DFT results

Crystal, Symmetry, Theory, Remark, Formation energy [eV atom⁻¹]
BeCs4Sb2, "R-3m, rhombohedral", LDA, -, -0.41
InScAlN3, "P2/m, monoclinic", r2SCAN, -, -1.03
Ti2VHfN4, "Cmmm, orthorhombic", HSE06, doubtful: it includes the strain energy of another functional's geometry, -1.59
Cd5MgS4Te2, "Cm, monoclinic", PBEsol, -, -0.63